First-principles data

Task: estimate the DFT (r2SCAN) result for a Mo-for-W substitution in W₂Cr₂CN₃ [P-6m2] (25% Mo-doped).
Answer: electronic DOS in a window of about ±0.4 eV centered on the Fermi energy 0.560 states/eV per atom

Task: estimate the optB88-vdW result for a neutral C interstitial in VTaC2 [P3] (36-atom cell).
Answer: electronic DOS in a window of about ±0.4 eV centered on the Fermi energy 0.471 states/eV per atom

Task: estimate the rVV10 result for an I-for-S substitution (site 4 of 4) in TaS₄ [C2/c] (1 of 32 replaced).
Answer: electronic DOS in a window of about ±0.4 eV centered on the Fermi energy 0.127 states/eV per atom

Q: What does DFT-PBEsol give for a Ta-for-Hf substitution in Hf₄InSn [P4/mcc] (1 of 16 replaced)?
A: The electronic DOS in a window of about ±0.4 eV centered on the Fermi energy is 0.661 states/eV per atom.

Q: What does DFT (r2SCAN) give for a Zn-for-Pt substitution (site 3 of 3) in Y₂Pt₃Pd₃ [Pmmm] (1 of 12 replaced)?
A: The electronic DOS in a window of about ±0.4 eV centered on the Fermi energy is 0.479 states/eV per atom.

Task: estimate the DFT (r2SCAN) result for EuCu₂Ga₂ [P4/nmm].
Answer: electronic DOS in a window of about ±0.4 eV centered on the Fermi energy 1.521 states/eV per atom, electron spin polarization in an energy window around E_F 66.43 % and max. atomic spin moment m_s 6.796 μ_B

Q: What does DFT-PBEsol give for a neutral Se vacancy (next to 5 Ca and 1 Sc) in CaScSe2 [P4/nmm] (32-atom cell)?
A: The electronic DOS in a window of about ±0.4 eV centered on the Fermi energy is 0.410 states/eV per atom.

Q: What does DFT-PBEsol give for an In-for-Sn substitution in Cu₂Sn [P4/nmm] (1 of 8 replaced)?
A: The electronic DOS in a window of about ±0.4 eV centered on the Fermi energy is 0.316 states/eV per atom.

Q: What does DFT (r2SCAN) give for an Au-for-Ni substitution in NiHfP₂ [P4/nmm] (1 of 8 replaced)?
A: The electronic DOS in a window of about ±0.4 eV centered on the Fermi energy is 0.430 states/eV per atom.

Q: What does optB86b-vdW give for PtNiSi2 [P21/m]?
A: The electronic DOS in a window of about ±0.4 eV centered on the Fermi energy is 0.313 states/eV per atom.

Task: estimate the r2SCAN+rVV10 result for Fe₅CoAl₆ [Cmmm].
Answer: electronic DOS in a window of about ±0.4 eV centered on the Fermi energy 0.548 states/eV per atom, electron spin polarization in an energy window around E_F -25.63 % and max. atomic spin moment m_s 2.301 μ_B

Task: estimate the r2SCAN+SOC result for Ge substituting for Si in Al5Si [P31m] (1 in 12).
Answer: electronic DOS in a window of about ±0.4 eV centered on the Fermi energy 0.400 states/eV per atom

Task: estimate the DFT-PBEsol result for Ti₂FeIr [Fm-3m].
Answer: electronic DOS in a window of about ±0.4 eV centered on the Fermi energy 0.697 states/eV per atom, electron spin polarization in an energy window around E_F 43.35 % and max. atomic spin moment m_s 1.151 μ_B

Task: estimate the r2SCAN+SOC result for Mg₄Au₃As [R-3m].
Answer: electronic DOS in a window of about ±0.4 eV centered on the Fermi energy 0.260 states/eV per atom

Task: estimate the DFT-PBEsol result for Au₄CuSn₃ [P-6m2].
Answer: electronic DOS in a window of about ±0.4 eV centered on the Fermi energy 0.389 states/eV per atom

Q: What does DFT (r2SCAN) give for the neutral Ni vacancy (13-fold site) in Ni₇Cu₂ [P-62m] (simulation box of 27 atoms)?
A: The electronic DOS in a window of about ±0.4 eV centered on the Fermi energy is 1.077 states/eV per atom, the electron spin polarization in an energy window around E_F is -70.14 %, the net μ_spin per cell is 12.98 μ_B and the max. atomic spin moment m_s is 0.794 μ_B.

Q: What does hybrid DFT (HSE06) give for a N-for-C substitution (next to 4 Sn) in SnSi₃C [Imm2] (1 of 10 replaced)?
A: The electronic DOS in a window of about ±0.4 eV centered on the Fermi energy is 0.111 states/eV per atom.

Q: What does LDA+U give for neutral O in an interstitial position in V₃Cr₅ [P4/mmm] (simulation box of 32 atoms)?
A: The electronic DOS in a window of about ±0.4 eV centered on the Fermi energy is 0.651 states/eV per atom.

Task: estimate the DFT-PBEsol result for a vanadium-for-Al substitution in B2 PdAl (1 of 16 replaced).
Answer: electronic DOS in a window of about ±0.4 eV centered on the Fermi energy 0.419 states/eV per atom, electron spin polarization in an energy window around E_F 16.52 %, net μ_spin per cell 3.038 μ_B and max. atomic spin moment m_s 2.185 μ_B

Task: estimate the DFT-PBEsol result for a Sb-for-Ge substitution in Mn₂Co₃Ge [P-3m1] (1 of 6 replaced).
Answer: electronic DOS in a window of about ±0.4 eV centered on the Fermi energy 0.502 states/eV per atom, electron spin polarization in an energy window around E_F 74.66 %, net μ_spin per cell 55 μ_B and max. atomic spin moment m_s 2.964 μ_B

Q: What does DFT-PBEsol give for the neutral Ta vacancy (site 1 of 3) in Ta₆CrAlC₄ [P-6m2] (simulation box of 48 atoms)?
A: The electronic DOS in a window of about ±0.4 eV centered on the Fermi energy is 0.403 states/eV per atom.

Task: estimate the rev-vdW-DF2 result for HfMoSn₂Se₈ [C2/m].
Answer: electronic DOS in a window of about ±0.4 eV centered on the Fermi energy 0.499 states/eV per atom, electron spin polarization in an energy window around E_F 7.54 % and max. atomic spin moment m_s 0.427 μ_B

Task: estimate the DFT (LDA) result for Pb substituting for Sn (next to 2 Ge and 2 Sn) in SnGe3 [P-1] (1 in 8).
Answer: electronic DOS in a window of about ±0.4 eV centered on the Fermi energy 0.101 states/eV per atom

Task: estimate the r2SCAN+rVV10 result for a F-for-O substitution (next to 4 Sn) in a sheet of Sn₃CuO₄ (1 of 16 replaced).
Answer: electronic DOS in a window of about ±0.4 eV centered on the Fermi energy 0.145 states/eV per atom

Q: What does hybrid DFT (HSE06) give for an Au-for-Rh substitution in YRhBi₂ [C2/m] (1 of 8 replaced) (remark: doubtful: the cells may differ in a second way, such as a distortion that only some of them made, so their differences needn't come from the stated change)?
A: The electronic DOS in a window of about ±0.4 eV centered on the Fermi energy is 0.399 states/eV per atom.

Task: estimate the r2SCAN-L result for neutral H in an interstitial position in ScAgGa [P-6m2] (simulation box of 36 atoms).
Answer: electronic DOS in a window of about ±0.4 eV centered on the Fermi energy 0.577 states/eV per atom

Task: estimate the rVV10 result for Hf₃TaNb₃C₇ [Cm].
Answer: electronic DOS in a window of about ±0.4 eV centered on the Fermi energy 0.286 states/eV per atom

Task: estimate the DFT-PBEsol result for the neutral Y vacancy in Mg₃YPd₄ [P4/mmm] (simulation box of 32 atoms).
Answer: electronic DOS in a window of about ±0.4 eV centered on the Fermi energy 0.376 states/eV per atom

Task: estimate the r2SCAN+rVV10+SOC result for a Nb-for-W substitution in ordered W₀.₅Mo₀.₅Ni [P4/mmm] (1 of 8 replaced).
Answer: electronic DOS in a window of about ±0.4 eV centered on the Fermi energy 0.884 states/eV per atom

Q: What does r2SCAN+rVV10 give for the neutral Al vacancy (site 1 of 5) in Mo₂NiAl₉ [P1] (simulation box of 36 atoms)?
A: The electronic DOS in a window of about ±0.4 eV centered on the Fermi energy is 0.462 states/eV per atom.

Task: estimate the HSE06+D3(BJ) result for the neutral Ti vacancy (site 2 of 2) in NbTi₂Mo₂S₁₀ [Cm] (simulation box of 30 atoms) (remark: doubtful: the cell, or its vacuum, may be too small for this result).
Answer: electronic DOS in a window of about ±0.4 eV centered on the Fermi energy 0.226 states/eV per atom

Task: estimate the DFT-PBEsol result for the neutral B vacancy (site 3 of 5) in AlB₅P₄As₂ [P3m1] (simulation box of 36 atoms).
Answer: electronic DOS in a window of about ±0.4 eV centered on the Fermi energy 0.184 states/eV per atom